Formula; Space group; System; Theory; Remark; Result
PtMg2; Fm-3m; Cd substituting for Mg, 1 in 16; DFT (PBE); -; substitution energy 0.53 eV
potassium hexachloroniobate(V); No. 4; Ta dopant on a Nb site, 1 of 4 replaced; PBE0; -; "theoretical widest gap near the Fermi level 4.134 eV; theoretical gap between filled and empty levels 4.134 eV"
ordered Sb2Se1.5S1.5; No. 31; -; PBE+D3; doubtful: it includes the strain energy of another functional's geometry; formation energy -0.29 eV per atom
ordered Zr0.5Ti0.5O2; No. 5; (100) face, slab thickness = 9.7 Å; DFT (PBE); doubtful: it includes the strain energy of another functional's geometry; surface energy 0.85 J/m²